When a surface Mo atom (bonded to 2 O and 10 Mo, and to F of the adsorbate; 1.1 Å below the adsorbate-free surface's top heavy atom) beside reacted SiF4 (split into F3Si (on O) and F (on Mo)) on Mo(110), with half a layer of O in threefold hollows (2×1) (coverage 0.89 per nm²) is calculated with r2SCAN ΔSCF on r2SCAN+rVV10 geometries (remark: its lab check passed, but had no case like this; other products may be lower), the binding energy of the Mo 3d5/2 photoemission line (zero at the Fermi level, calibrated using one measured line) is 228.36 eV, the Mo 3d5/2 binding energy shift relative to the substrate peak is 0.47 eV, the initial-state contribution to the Mo 3d5/2 core-level shift relative to the substrate peak is 0.59 eV and the final-state (screening) contribution to the Mo 3d5/2 binding energy shift from the substrate line is -0.12 eV.